DFT results

- SrCaGaSbO6 in I-4, No. 82: mBEEF (remark: doubtful: the cell and its end members may not have kept one structure) energy of mixing from Sr2GaSbO6 and Ca2GaSbO6 in the I4/m structure 5.127 meV/atom